Computed values

wurtzite AlN (P63mc), Sc on Al's site next to Y on Al's site, charge -1, spin 1/2, about C1 symmetry, nucleus: Al with 4 N at 1.85 to 1.90 Å, 5.4 Å from the atom with the most spin by DD-PBE0 on HSE06 geometries → ²⁷Al nuclear quadrupole coupling constant (NQCC) -2.77 MHz, Voronoi spin population of the atom 0.004 electrons
α-Al2O3 (R-3c), complex of a F-for-O substitution and a Ca-for-Al substitution, charge +2, spin 1, about C1 symmetry, nucleus: Al with 6 O at 1.80 to 2.13 Å, 6.47 Å from the atom with the most spin by PBEsol on HSE06 geometries → ²⁷Al nuclear quadrupole coupling constant (NQCC) -6.76 MHz, Voronoi spin population of the atom -0.002 electrons